compound & symmetry & theory & result \\
\hline
CsAgHfF₆ & #149 & PBEsol & theoretical energy band gap 3.32 eV \\
Au₃SnSb₂ & #139 & r2SCAN & electronic density of states near the Fermi level (within about 0.2 eV) 0.395 states/eV per atom \\